Simulation summary

Crystal, Symmetry, Case, Functional, Cell volume per atom [A^3/atom]
trigonal TiPt2Se6, P-3m1, +2.4% uniaxial strain along [1-100], PBE+D3(BJ), 20.6